First-principles data

## interstitial O2 molecule in a-InGaZnO of composition In:Ga:Zn = 3:1:2, at a site beside a void where it rests at charge 0 as a triplet O2 molecule, with O bonded to no metal, and O bonded to no metal
HSE06 (relaxed in HSE06) results
remark: a learned potential made the glass; not checked against measurements, and a related check on crystals missed; one site in one model
defect correlation energy U_eff: 0.49 eV

## OH-terminated amorphous HfO2 (6.7 OH nm⁻²), reaction [C2H5S]* + Hf(NMe2)4 → NMe2* + [C2H5S]Hf(NMe2)3 (Hf(NMe2)4 = tetrakis(dimethylamido)hafnium) at a full inhibitor layer of ethanethiol (bound by EtSH + OH* → C2H5S* + H2O; 3.3 per nm²), 1.19 nm² cell
HSE06-D3(BJ)//r2SCAN+rVV10 results
remark: not checked against measurements; one patch of a glass that a learned potential made
ΔE_rxn (separated reactants → separated products): 0.27 eV

## cubic intermetallic RuAl in Pm-3m, Ru randomly substituted for Al, 6.1 per 100 lattice sites, or 12% of the Al sites
r2SCAN on PBEsol geometries results
remark: run without spin, though such a defect may be magnetic
density of states at the Fermi level: 0.85 states/(eV atom)

## reaction cyclo[C(CH3)(O)CHCHCHCH]* → (MeCp)* + O* on Rh(111)
rev-vdW-DF2 results
TS C···O distance (bond cleavage): 1.93 Å
magnitude of the TS imaginary frequency with the slab atoms held fixed: 350 cm^-1
Bader charge on the adsorbate in the transition state (net): -0.66 e
ΔE_ZPE‡ for the forward reaction: -0.04 eV

## gas-phase reaction HfBr3 → HfBr2 + Br
RPBE//PBE0-D3(BJ) results
remark: not checked against measurements
reaction enthalpy ΔrH at T = 298 K: 412.4 kJ/mol

## reaction Si(CH3)3(OC(CF3)(CHC(CF3)(O)))* → hfac* + Si(CH3)3* on Ir(111), hfac: hexafluoroacetylacetonate
harmonic transition-state theory on RPBE//rev-vdW-DF2 results
remark: the reactant is unbound in this method, so this means little
lg(k_fwd/s⁻¹) at 200 °C: -1.7
lg(k_fwd/s⁻¹) at 300 °C: 0.8
lg(k_fwd/s⁻¹) at 400 °C: 2.6

## reaction TaH2(Cp)* → TaH(Cp)* + H* on Si-terminated TaSi2(10-12)
optB88-vdW//rev-vdW-DF2 results
remark: the same calculation in rev-vdW-DF2 missed its lab check; the surface itself rearranges
reaction barrier measured from the adsorbed reactant: 0.28 eV

## crystalline SiO2 in the α-cristobalite form, (101) face, with 4.9 F atoms/nm², etch step (*O)2SiF2 + HF(g) + H2O(g) → (*O)SiF3 + *OH + H2O(g) (HF breaking the Si-O back bond, with H2O as the proton's relay; once the site has reacted with 1 HF), 1.63 nm² cell
r2SCAN+rVV10 results
remark: this method missed its lab check on barriers
ΔE‡ relative to the adsorbed state: 0.65 eV
saddle-point energy relative to the separated reactants: -0.28 eV
reverse reaction barrier with the products still adsorbed: 0.51 eV